At the GFN1-xTB (tight binding) level, Ge7C3 [Imm2] shows a lowest q = 0 optical phonon frequency ν_opt (minus sign if imaginary) of 46.39 cm⁻¹.

At the PET-OMAD-S (machine-learned potential) level, YMo4N5 [P4/mmm] shows a lowest q = 0 optical phonon frequency ν_opt (minus sign if imaginary) of 26.73 cm⁻¹.

At the PBE level, rhombohedral ordered Mg0.5Zn0.5O [R3m] (+1.6% biaxial strain in the (0001) plane) shows a lowest q = 0 optical phonon frequency ν_opt (minus sign if imaginary) of 123.7 cm⁻¹ and a mean electronic dielectric constant ε∞ of 3.885.

At the SevenNet-l3i5+D3(BJ) (machine-learned potential) level, WZ aluminum arsenide (-3% biaxial strain in the (10-10) plane) shows a lowest q = 0 optical phonon frequency ν_opt (minus sign if imaginary) of 65.25 cm⁻¹.

According to PBEsol, trigonal ordered Hg0.5Zn0.5Te [P3m1] has a lowest q = 0 optical phonon frequency ν_opt (minus sign if imaginary) of 25.04 cm⁻¹.

At the CHGNet 0.3.0 (machine-learned potential) level, Heusler GeMnNi2 shows a lowest q = 0 optical phonon frequency ν_opt (minus sign if imaginary) of 14.97 cm⁻¹.

According to PBE, PbHfO2S [P4/mmm] (at 9 GPa) has a lowest q = 0 optical phonon frequency ν_opt (minus sign if imaginary) of -171.8 cm⁻¹.

At the PBE+U level, tetragonal K2NiO2 [I4/mmm] shows a lowest q = 0 optical phonon frequency ν_opt (minus sign if imaginary) of 91.82 cm⁻¹.